Simulation summary

Sb2S3 (C2/m), +1.5% biaxial strain in the (001) plane by PBE+D3(BJ) (remark: doubtful) => mean clamped-ion dielectric constant 13.56, direction-averaged n(0) 3.683 [expt.: unstrained Sb2S3 (Pnma): refractive index 3.308 (at 1550 nm, crystalline state, ellipsometry); unstrained Sb2S3 (phase not stated): electronic permittivity 7.2 (single crystal, in the basal plane, 90 K, far-infrared reflectivity)]